Ti4Ta4Fe15Si9 (space group F-43m) was studied in r2SCAN meta-GGA, where its crystal density equals 8.61 g/cm^3, its energy relative to competing phases equals 152 meV/atom, its E$_{coh}$ equals 5.42 eV per atom and its density of states at the Fermi energy equals 0.29 per eV per atom. Sr$_{2}$MgSbO$_{6}$ (space group Fm-3m, #225) was studied in r2SCAN meta-GGA, where its crystal density equals 5.43 g/cm^3, its energy relative to competing phases equals 38 meV/atom, its E$_{coh}$ equals 4.97 eV per atom and its density of states at the Fermi energy equals 0.40 per eV per atom. InPS (space group P213) was studied in r2SCAN meta-GGA, where its crystal density equals 4.60 g/cm^3, its energy relative to competing phases equals 122 meV/atom and its E$_{coh}$ equals 3.30 eV per atom. Lu$_{3}$SiSe$_{2}$ (space group Immm, #71) was studied in r2SCAN meta-GGA, where its crystal density equals 8.62 g/cm^3, its energy relative to competing phases equals -31 meV/atom, its E$_{coh}$ equals 5.37 eV per atom and its density of states at the Fermi energy equals 0.26 per eV per atom. Within r2SCAN+U, TlVTeO6 (space group Cc) is found to have a crystal density of 6.33 g/cm^3 and an energy relative to competing phases of -9 meV/atom. Within r2SCAN meta-GGA, KTiSiO4F (space group Pna21) is found to have a crystal density of 2.95 g/cm^3, an energy relative to competing phases of 30 meV/atom and an E$_{coh}$ of 5.92 eV per atom. Within r2SCAN+rVV10, K$_{2}$BaMo$_{2}$O$_{8}$ (space group R3m, #160) is found to have a crystal density of 4.15 g/cm^3, an energy relative to competing phases of 8 meV/atom and an E$_{coh}$ of 5.52 eV per atom. Within r2SCAN meta-GGA, BaCd$_{2}$Sb$_{2}$ (space group P6$_{3}$/mmc, #194) is found to have a crystal density of 6.12 g/cm^3, an energy relative to competing phases of 23 meV/atom, an E$_{coh}$ of 2.53 eV per atom and a density of states at the Fermi energy of 0.01 per eV per atom. CeV$_{4}$O$_{12}$ (space group I4$_{1}$/acd, #142) was studied in r2SCAN meta-GGA, where its crystal density equals 3.40 g/cm^3, its energy relative to competing phases equals -17 meV/atom and its E$_{coh}$ equals 6.05 eV per atom. Within r2SCAN meta-GGA, MgGa$_{4}$Al$_{7}$Nb$_{3}$O$_{24}$ (space group Cm, #8) is found to have a crystal density of 4.54 g/cm^3, an energy relative to competing phases of 33 meV/atom and an E$_{coh}$ of 6.08 eV per atom. Within r2SCAN+rVV10, scandium monotelluride (ScTe) (space group Fm-3m, #225) is found to have a crystal density of 5.70 g/cm^3, an energy relative to competing phases of 76 meV/atom, an E$_{coh}$ of 4.65 eV per atom and a density of states at the Fermi energy of 0.73 per eV per atom. Measurements on ScTe (hexagonal, P63/mmc) find a density of 5.65 g/cm³ (298 K). Within r2SCAN+rVV10, AuSbTe (space group P212121) is found to have a crystal density of 8.74 g/cm^3, an energy relative to competing phases of 41 meV/atom and an E$_{coh}$ of 3.12 eV per atom.